First-principles data

* Pt(111), with a quarter layer of O in fcc hollows (2×2), surface Pt atom (bonded to 9 Pt, and to O of the adsorbate; 1.1 Å below the adsorbate-free surface's top heavy atom) beside reacted acetic acid (split into C2H3O (on O and Pt) and OH (on Pt)), coverage 0.94 per nm²: r2SCAN ΔSCF on r2SCAN+rVV10 geometries (remark: other products may be lower) EB(Pt 4f7/2) (EF = 0, calibrated to one experimental line) 71.59 eV, ΔEB(Pt 4f7/2) relative to the substrate line 0.53 eV, initial-state contribution to the Pt 4f7/2 core-level shift relative to the substrate peak 0.40 eV, Pt 4f7/2 final-state shift vs. the substrate line 0.13 eV
* GaN(10-10) (clean surface), Pt atom (bonded to 4 C, and to N of the surface) of intact adsorbed Pt(MeCp)Me3, coverage 1.01 per nm²: HSE06 ΔSCF on r2SCAN+rVV10 geometries (remark: its lab check passed, but had no case like this; partly dissociated, with a bond stretched by over 18%; its calibration, in a metal, may not carry over; at best metastable, as a reacted form is lower; less sure for a transition metal in a compound) binding energy Eb of the platinum 4f7/2 level with respect to the vacuum level of the surface without adsorbates (calibrated to one measured line) 78.70 eV